Calculations on dissociative electron capture by gaseous BH2(CF3) to give BH(CF3) + H⁻ with B2GP-PLYP-D3(BJ)//ωB97X-D3(BJ) (remark: not checked against measurements) yield a thermochemical threshold energy at 0 K of 3.98 eV.
Calculations on the gas-phase ion-pair formation e⁻ + BMe(OMe)2 → BMe(OMe)⁺ + OCH3⁻ + e⁻ with PBE0-D3(BJ)//ωB97X-D3(BJ) (remark: not checked against measurements) yield a thermochemical threshold energy at 0 K of 9.90 eV.
Calculations on the gas-phase dissociative ionization e⁻ + Co(SiH3)(CO)3 → Co(CO)3 + SiH3⁺ + 2 e⁻ with ωB97M-V//ωB97X-D3(BJ) (remark: not checked against measurements; the double hybrid and the other functionals disagree) yield a thermochemical threshold energy at 0 K of 9.96 eV.
With B2GP-PLYP-D3(BJ)//ωB97X-D3(BJ), we obtain for the gas-phase dissociative ionization e⁻ + nBuSH → CH2CH2SH⁺ (rearranged) + C2H5 + 2 e⁻ (parent molecule: 1-butanethiol) (remark: not checked against measurements) a thermochemical threshold energy at 0 K of 10.28 eV.